DFT results

Zn₄Ni₂Ca₁₃ in Immm, #71 / r2SCAN / V/N 31.9 A^3/atom